At the PBEsol level, ZnBe3Mo4N8 (Cm) shows a crystal density of 6.69 g/cm³ and an energy above the lowest-energy combination of other phases of 40 meV atom⁻¹.
At the r2SCAN level, Mn2FeCuN (P4/mmm) shows a crystal density of 6.92 g/cm³, an energy above the lowest-energy combination of other phases of 102 meV atom⁻¹, an E_coh of 4.17 eV atom⁻¹ and a density of states at the Fermi level of 0.46 per eV per atom.